LDA run on WVSSe3 (space group #156) finished: mean density of states in a window of roughly ±0.2 eV centred on EF = 0.440 states/eV per atom, spin polarisation near the Fermi level = -29.01 %, highest spin moment of any atom = 0.580 μ_B
PBE run on Pt2Ru2GeSi3 (space group #6) finished: V/N = 14.7 A^3/atom